PBE gives Ba2Hf2Bi3Br3 (P-6m2) an atomic volume of 34.6 A^3/atom.
MACE-MPA-0 (machine-learned potential) gives InGaN₂ (P3m1) (-4.5% uniaxial deformation along [1-100], cell otherwise fixed) a strain-induced change in total energy of 17.81 meV atom⁻¹ and a σ (uniaxial, tension positive) of -9.669 GPa.